Pt2GaSi [P4/mmm] was studied in r2SCAN, where its volumetric mass density equals 13.85 g/cm^3, its nearest-neighbor distance averaged over all atoms equals 2.622 angstrom, its unit-cell edge length a equals 3.014 angstrom, its c lattice constant equals 6.444 angstrom and its mean bond length between the Pt site and its 13 nearest neighbours equals 2.794 angstrom.
trigonal RaBi₂O₆ [P3̄1m] was studied in r2SCAN, where its volumetric mass density equals 7.522 g/cm^3, its nearest-neighbor distance averaged over all atoms equals 2.193 angstrom, its unit-cell edge length a equals 5.623 angstrom, its c lattice constant equals 5.965 angstrom and its mean bond length between the Bi site and its 6 nearest neighbours equals 2.116 angstrom.